Compound & Symmetry & Case & Method & Surface energy per unit area [J m⁻²] \\
\hline
corundum-type In2O3(11-20) & R-3c, no. 167 & 11.0 Å slab & r2SCAN+rVV10 & 1.74 \\
monoclinic Tb2Mo3Si4(010) & P21/c, no. 14 & 3.4 Å slab & DFT (PBEsol) & 2.15 \\